First-principles data

- Si(001)-(2×1) surface terminated with hydrogen except at the reaction site, band of the rock of BH2 bonded to two Si (mixed with the twist of BH2 bonded to two Si; one mode per cell) at the reacting site after the step B2H6(g) → BH3* + BH3(g) (at the two atoms of one dimer (bare Si and bare Si)), 2.4 nm² supercell: DFT (PBEsol) (remark: not checked against measurements; the product may have lower forms) infrared intensity (per cell, field normal to the surface) 0.0 km/mol
- OH-terminated amorphous SiO2 (4.1 OH nm⁻²), band of the O-H stretch of hydrogen-bonded OH bonded to Si (the lower in wavenumber of 2 such; one mode per cell) at the reacting site after the step O-H* + SiMe3Cl → O-SiMe3* + HCl, 1.5 nm² supercell: DFT (PBEsol) (remark: not checked against measurements; one small patch, and a learned potential made the glass; the product may have lower forms) infrared intensity (per cell, field normal to the surface) 0.1 km/mol